Computed values

Compound & Case & Theory & Remark & Atoms-in-molecules (AIM) charge on Rh in the ground state [e] & q$_{Bader}$(Rh) with the core hole (hole charge included) [e] & Range of initial-state Rh 3d5/2 core-level shifts among like atoms (max − min) [eV] \\
\hline
pristine rhodium (111) substrate & surface Rh atom (bonded to 9 Rh, and to I of the adsorbate; level with the adsorbate-free surface's top heavy atom; one of 6 alike) beside reacted SiH2I2 (split into SiH (on Rh), H (on Rh) and 2 × I (on Rh)), coverage 1.01 per nm² & r2SCAN on r2SCAN+rVV10 geometries & other products may be lower & -0.03 & -0.14 & 0.08 \\